Computed values

Formula	System	Method	Remark	Result
aqueous oxidation of the Si-P bond of SiH2(OH)-PH2 (a cluster model of phosphorus-doped silicon) by ClO⁻	3 further explicit waters, etchant at 1 mol/L, multistep oxidation	LC-ωPBE-D3(BJ)/SMD//B3LYP-D4	this method missed its lab check; the change with temperature is unreliable; only the oxidant's O transfer was searched, and its Cl transfer may be much faster	log10 k (Eyring, per bond, k in s⁻¹, 80 °C, 1 M etchant) 1.6
Si-O bond breaking by H2O in the water-solvated Si(OH)2F-OSi(OH)3 cluster model of SiO2	4 further explicit waters, in pure water, associative path	LC-ωPBE-D3(BJ)/SMD//B3LYP-D4	this method missed its lab check; the change with temperature is unreliable	common logarithm of the transition-state theory (TST) rate per bond per second in pure water at 80 °C 3.1; common logarithm of the transition-state theory (TST) rate per bond per second in pure water at 160 °C 2.9
HF-induced Si-Cl cleavage in Si(SiH3)3-Cl (halogen-etched Si cluster model, aqueous)	2 further explicit waters, etchant at 1 mol/L, associative path	PBE0-D3(BJ)/SMD//B3LYP-D4	this method missed its lab check; the change with temperature is unreliable	log10 k (Eyring, per bond, k in s⁻¹, 80 °C, 1 M etchant) 1.2
wet-chemical Si-H bond oxidation by aqueous H2O2 in a Si(SiH3)3-H cluster representing silicon	6 further explicit waters, etchant at 1 mol/L, one-step oxidation	PBE0-D3(BJ)/SMD//B3LYP-D4	this method missed its lab check; the change with temperature is unreliable	log10 k (Eyring, per bond, k in s⁻¹, 80 °C, 1 M etchant) -8.1
F⁻-mediated splitting of Sc(OH)F(H2O)-NHSc(OH)2(H2O) (ScN model cluster) at its Sc–N bond under aqueous conditions	3 further explicit waters, etchant at 1 mol/L, a path on which the metal first binds the new group	r2SCAN-D4/SMD//B3LYP-D4	this method missed its lab check; the change with temperature is unreliable; the metal has fewer neighbors than in many solids, so may react far more easily than its film; the metal may hold too few waters; ωB97M-V's barriers on metals are below measured ones; forms with a further bridge, which can be much lower, were left out	log10 k (Eyring, per bond, k in s⁻¹, 80 °C, 1 M etchant) 6.2
hydrolytic cleavage of the Si-O linkage of Si(C6H5)(OH)2-OSiH3 by H3O⁺(aq) (cluster model, low-k film or silane monolayer)	3 further explicit waters, etchant at 1 mol/L, associative path	LC-ωPBE-D3(BJ)/SMD//B3LYP-D4	this method missed its lab check; the change with temperature is unreliable; probably too high, as the hydronium must stay beside the bond	log10 k (Eyring, per bond, k in s⁻¹, 80 °C, 1 M etchant) -0.5; log10 k (Eyring, per bond, k in s⁻¹, 160 °C, 1 M etchant) 0.1
Al-P bond breaking by H2O in the water-solvated Al(OH)2(H2O)-PH2 cluster model of AlP	3 further explicit waters, in pure water, hydrolysis	PBE0-D3(BJ)/SMD//B3LYP-D4	this method missed its lab check; the change with temperature is unreliable; the metal has fewer neighbors than in many solids, so may react far more easily than its film; the metal may hold too few waters; ωB97M-V's barriers on metals are below measured ones	common logarithm of the transition-state theory (TST) rate per bond per second in pure water at 80 °C 4.9; common logarithm of the transition-state theory (TST) rate per bond per second in pure water at 160 °C 6.3
aqueous cleavage of the Si-Si bond of Si(OH)2-Si on an edge of a ten-atom silicon cage capped with H, as on a (100) face (a cluster model of silicon), by water (helped by H3PO4)	3 further explicit waters, etchant at 1 mol/L, associative path	LC-ωPBE-D3(BJ)/SMD//B3LYP-D4	this method missed its lab check; the change with temperature is unreliable	log10 k (Eyring, per bond, k in s⁻¹, 80 °C, 1 M etchant) -3.7; log10 k (Eyring, per bond, k in s⁻¹, 160 °C, 1 M etchant) -2.8
aqueous-phase breaking of the Ge-H bond of GeF3-H by the F⁻ ion	3 further explicit waters, etchant at 1 mol/L, associative path	PBE0-D3(BJ)/SMD//B3LYP-D4	this method missed its lab check; ωB97M-V's barriers for Ge and SiGe are far above those from measured etch rates	log10 k (Eyring, per bond, k in s⁻¹, 25 °C, 1 M etchant) -3.3
aqueous oxidation of the Si-H bond of SiH2(CH3)-H (a cluster model of hydrogen-rich SiC or SiCO) by peracetic acid	3 further explicit waters, etchant at 1 mol/L, multistep oxidation	r2SCAN-D4/SMD//B3LYP-D4	this method missed its lab check; the change with temperature is unreliable	log10 k (Eyring, per bond, k in s⁻¹, 80 °C, 1 M etchant) -5.9
aqueous cleavage of the Si-O bond of Si(OH)3-OAs(OH)2 (a cluster model of arsenic-doped oxide) by HF with HCl	3 further explicit waters, etchant at 1 mol/L, its parts already together, associative path	r2SCAN-D4/SMD//B3LYP-D4	this method missed its lab check; the change with temperature is unreliable	log10 of the Eyring rate constant per bond (s⁻¹) at 80 °C and 1 M preassociated etchant 5.3
Zr-O bond breaking by H2O in the water-solvated ZrF3-OZr(OH)3 cluster model of ZrO2	3 further explicit waters, in pure water, hydrolysis	LC-ωPBE-D3(BJ)/SMD//B3LYP-D4	this method missed its lab check; the change with temperature is unreliable; the metal has fewer neighbors than in many solids, so may react far more easily than its film; the metal may hold too few waters; ωB97M-V's barriers on metals are below measured ones; forms with a further bridge, which can be much lower, were left out	common logarithm of the transition-state theory (TST) rate per bond per second in pure water at 80 °C 5.2; common logarithm of the transition-state theory (TST) rate per bond per second in pure water at 160 °C 6.7
scission of the germanium–oxygen bond in Ge(OH)F2-OSiH3 (a molecular model for the oxide of SiGe) by HCl in water	3 further explicit waters, etchant at 1 mol/L, its parts already together, associative path	LC-ωPBE-D3(BJ)/SMD//B3LYP-D4	this method missed its lab check; the change with temperature is unreliable; another path, with a much lower barrier, may be taken instead	log10 of the Eyring rate constant per bond (s⁻¹) at 80 °C and 1 M preassociated etchant 7.5
acid hydrolysis of the Si–O bond in the SiGe cluster model SiH(GeH3)2-OH by aqueous H3O⁺	3 further explicit waters, etchant at 1 mol/L, associative path	PBE0-D3(BJ)/SMD//B3LYP-D4	this method missed its lab check; the change with temperature is unreliable; probably too high, as the hydronium must stay beside the bond	log10 k (Eyring, per bond, k in s⁻¹, 80 °C, 1 M etchant) 3.0; log10 k (Eyring, per bond, k in s⁻¹, 160 °C, 1 M etchant) 3.1
aqueous cleavage of the Ga-O bond of [Ga(OH)3-OSi(OH)3]⁻ (a cluster model of a silicate of Ga) by H2O2 (keeping its O-O bond)	3 further explicit waters, etchant at 1 mol/L, a path on which the metal first binds the new group	r2SCAN-D4/SMD//B3LYP-D4	this method missed its lab check; the metal has fewer neighbors than in many solids, so may react far more easily than its film; the metal may hold too few waters; ωB97M-V's barriers on metals are below measured ones; forms with a further bridge, which can be much lower, were left out	log10 k (Eyring, per bond, k in s⁻¹, 25 °C, 1 M etchant) 4.1
Zn-O bond cleavage of the Zn(OH)(H2O)2-OGa(OH)2(H2O) cluster for an oxide of In, Ga, Zn or Sn such as IGZO or ITO, by oxalic acid in aqueous solution	3 further explicit waters, etchant at 1 mol/L, a path on which the metal first binds the new group	ωB97M-V/C-PCM//B3LYP-D4	this method missed its lab check; the change with temperature is unreliable; the metal has fewer neighbors than in many solids, so may react far more easily than its film; the metal may hold too few waters; ωB97M-V's barriers on metals are below measured ones; forms with a further bridge, which can be much lower, were left out	log10 k (Eyring, per bond, k in s⁻¹, 80 °C, 1 M etchant) 6.3
H3PO4 attack on a SiF3-NHBH2 cluster representing SiBN with Si–N bond rupture in aqueous medium	3 further explicit waters, etchant at 1 mol/L, associative path	ωB97M-V/C-PCM//B3LYP-D4	this method missed its lab check; the change with temperature is unreliable; ωB97M-V's Si-N barriers are far below those from measured etch rates	log10 k (Eyring, per bond, k in s⁻¹, 80 °C, 1 M etchant) 0.6; log10 k (Eyring, per bond, k in s⁻¹, 160 °C, 1 M etchant) 0.9
the aqueous cleavage of the Sn-O bond of Sn(OH)3-OIn(OH)2(H2O) (a cluster model of an oxide of In, Ga, Zn or Sn, such as IGZO or ITO) by HF with H3O⁺	3 further explicit waters, etchant at 1 mol/L, its parts already together, a path on which the metal first binds the new group	ωB97M-V/SMD//B3LYP-D4	this method missed its lab check; the metal has fewer neighbors than in many solids, so may react far more easily than its film; the metal may hold too few waters; ωB97M-V's barriers on metals are below measured ones; forms with a further bridge, which can be much lower, were left out	log10 of the Eyring rate constant per bond (s⁻¹) at 25 °C and 1 M preassociated etchant 3.9
H3PO4-assisted hydrolysis of the Si–H bond of the silicon cluster model Si(SiH3)2F-H in aqueous solution	3 further explicit waters, etchant at 1 mol/L, associative path	r2SCAN-D4/SMD//B3LYP-D4	this method missed its lab check; the change with temperature is unreliable	log10 k (Eyring, per bond, k in s⁻¹, 80 °C, 1 M etchant) -0.6; log10 k (Eyring, per bond, k in s⁻¹, 160 °C, 1 M etchant) 0.0
cleavage of the Ti–O bond of TiF3–OSi(OH)3, a molecular model of titanium silicate, by HF together with H3O⁺ in water	3 further explicit waters, etchant at 1 mol/L, its parts already together, a path on which the metal first binds the new group	PBE0-D3(BJ)/SMD//B3LYP-D4	this method missed its lab check; the change with temperature is unreliable; the metal has fewer neighbors than in many solids, so may react far more easily than its film; the metal may hold too few waters; ωB97M-V's barriers on metals are below measured ones; forms with a further bridge, which can be much lower, were left out	log10 of the Eyring rate constant per bond (s⁻¹) at 80 °C and 1 M preassociated etchant 8.6
HF attack on a Si(OH)2F-OSiH3 cluster representing SiO2 with Si–O bond rupture in aqueous medium	2 further explicit waters, etchant at 1 mol/L, associative path	DLPNO-CCSD(T)/CBS//B3LYP-D4 plus ωB97M-V/SMD solvation	this method missed its lab check; the change with temperature is unreliable	log10 k (Eyring, per bond, k in s⁻¹, 80 °C, 1 M etchant) 2.7
Ge–Ge oxidation in GeH2(GeH3)–GeH3 (Ge cluster model) by HO2⁻(aq)	6 further explicit waters, etchant at 1 mol/L, one-step oxidation	LC-ωPBE-D3(BJ)/SMD//B3LYP-D4	this method missed its lab check; the change with temperature is unreliable; ωB97M-V's barriers for Ge and SiGe are far above those from measured etch rates	log10 k (Eyring, per bond, k in s⁻¹, 80 °C, 1 M etchant) -11.2
Zr-O bond breaking by H2O in the water-solvated Zr(OH)3-OZr(OH)3 cluster model of ZrO2	no further explicit waters, etchant at 1 mol/L, hydrolysis	LC-ωPBE-D3(BJ)/SMD//B3LYP-D4	this method missed its lab check; the change with temperature is unreliable; the metal has fewer neighbors than in many solids, so may react far more easily than its film; the metal may hold too few waters; ωB97M-V's barriers on metals are below measured ones; forms with a further bridge, which can be much lower, were left out	common logarithm of the transition-state theory (TST) rate per bond per second in pure water at 80 °C 4.6; common logarithm of the transition-state theory (TST) rate per bond per second in pure water at 160 °C 6.0
aqueous cleavage of the B-O bond of BF2-OSi(OH)3 (a cluster model of borosilicate glass) by F⁻ with NH4⁺	3 further explicit waters, etchant at 1 mol/L, its parts already together, associative path	LC-ωPBE-D3(BJ)/SMD//B3LYP-D4	this method missed its lab check; the change with temperature is unreliable	log10 of the Eyring rate constant per bond (s⁻¹) at 80 °C and 1 M preassociated etchant -3.0
the aqueous cleavage of the Si-N bond of Si(OPO(OH)2)(OH)2-NHSiH3 (a cluster model of nitride in phosphoric acid) by H2F3⁻	3 further explicit waters, etchant at 1 mol/L, associative path	LC-ωPBE-D3(BJ)/SMD//B3LYP-D4	this method missed its lab check; the change with temperature is unreliable; ωB97M-V's Si-N barriers are far below those from measured etch rates	log10 k (Eyring, per bond, k in s⁻¹, 80 °C, 1 M etchant) 9.5
acid hydrolysis of the Ti–O bond in the TiO2 cluster model Ti(OH)3-OTi(OH)3 by aqueous H3O⁺	4 further explicit waters, etchant at 1 mol/L, hydrolysis	r2SCAN-D4/SMD//B3LYP-D4	this method missed its lab check; the change with temperature is unreliable; the metal has fewer neighbors than in many solids, so may react far more easily than its film; the metal may hold too few waters; ωB97M-V's barriers on metals are below measured ones; forms with a further bridge, which can be much lower, were left out	log10 k (Eyring, per bond, k in s⁻¹, 80 °C, 1 M etchant) 4.6; log10 k (Eyring, per bond, k in s⁻¹, 160 °C, 1 M etchant) 6.1
the aqueous oxidation of the Si-Si bond of Si(SiH3)(OH)2-SiH3 (a cluster model of silicon) by Cl2	3 further explicit waters, etchant at 1 mol/L, one-step oxidation	LC-ωPBE-D3(BJ)/SMD//B3LYP-D4	this method missed its lab check; the change with temperature is unreliable	log10 k (Eyring, per bond, k in s⁻¹, 80 °C, 1 M etchant) -0.5
F⁻-mediated splitting of WO2(OH)-OWO2OH (WO3 model cluster) at its W–O bond under aqueous conditions	1 further explicit water, etchant at 1 mol/L, a path on which the metal first binds the new group	r2SCAN-D4/SMD//B3LYP-D4	this method missed its lab check; the change with temperature is unreliable; rough, as its top isn't a saddle; the metal has fewer neighbors than in many solids, so may react far more easily than its film; the metal may hold too few waters; with so few waters the barrier may be far off; ωB97M-V's barriers on metals are below measured ones; forms with a further bridge, which can be much lower, were left out	log10 k (Eyring, per bond, k in s⁻¹, 80 °C, 1 M etchant) 7.7
aqueous-phase Hf–N bond scission by F⁻ in the model cluster HfF3-NHHf(OH)3 for the oxidised surface of hafnium nitride	3 further explicit waters, etchant at 1 mol/L, a path on which the metal first binds the new group	LC-ωPBE-D3(BJ)/SMD//B3LYP-D4	this method missed its lab check; the change with temperature is unreliable; the metal has fewer neighbors than in many solids, so may react far more easily than its film; the metal may hold too few waters; ωB97M-V's barriers on metals are below measured ones; forms with a further bridge, which can be much lower, were left out	log10 k (Eyring, per bond, k in s⁻¹, 80 °C, 1 M etchant) -2.6
H3PO4 attack on an Al(OH)F(H2O)-NHAl(OH)2(H2O) cluster representing AlN with Al–N bond rupture in aqueous medium	3 further explicit waters, etchant at 1 mol/L, a path on which the metal first binds the new group	ωB97M-V/C-PCM//B3LYP-D4	this method missed its lab check; the change with temperature is unreliable; rough, as its top isn't a saddle; the metal has fewer neighbors than in many solids, so may react far more easily than its film; the metal may hold too few waters; ωB97M-V's barriers on metals are below measured ones; forms with a further bridge, which can be much lower, were left out	log10 k (Eyring, per bond, k in s⁻¹, 80 °C, 1 M etchant) 3.0; log10 k (Eyring, per bond, k in s⁻¹, 160 °C, 1 M etchant) 5.0
the aqueous oxidation of the Si-Si bond of Si(OH)3-Si(SiH3)3 (a cluster model of silicon) by peracetic acid	3 further explicit waters, etchant at 1 mol/L, multistep oxidation	r2SCAN-D4/SMD//B3LYP-D4	this method missed its lab check; the change with temperature is unreliable	log10 k (Eyring, per bond, k in s⁻¹, 80 °C, 1 M etchant) 2.6
aqueous oxidation of the Si-P bond of SiH2(OH)-PH2 (a cluster model of phosphorus-doped silicon) by H2O2 with F⁻	3 further explicit waters, etchant at 1 mol/L, its parts already together, multistep oxidation	DLPNO-CCSD(T)/CBS//B3LYP-D4 plus ωB97M-V/SMD solvation	this method missed its lab check; the change with temperature is unreliable	log10 of the Eyring rate constant per bond (s⁻¹) at 80 °C and 1 M preassociated etchant 1.2